We ran r2SCAN+rVV10 on BaAuSF [P4/nmm] and found that its volume is 20.4 Å³/atom. When Hf2BN [R-3m] is calculated with DFT (r2SCAN), the volume is 12.7 Å³/atom. When Rb5W2ReO12 (rubidium tungsten rhenium oxide) [P2_1/m] is calculated with DFT (r2SCAN), the volume is 22.6 Å³/atom. When WTe2 (tungsten telluride) [P6_3/mmc] is calculated with HSE06+D3, the volume is 23.0 Å³/atom. When RbBiO3 (rubidium bismuth oxide) [Pm-3m] is calculated with DFT (r2SCAN), the volume is 15.3 Å³/atom. When ZrSiSe4 [Cmc21] is calculated with r2SCAN+rVV10, the volume is 23.9 Å³/atom. We ran r2SCAN+rVV10 on K2PbMgI6 (potassium lead magnesium iodide) [P312] and found that its volume is 41.6 Å³/atom. We ran DFT (r2SCAN) on Be4AlC3 (beryllium aluminum carbide) [R-3m] and found that its volume is 7.4 Å³/atom.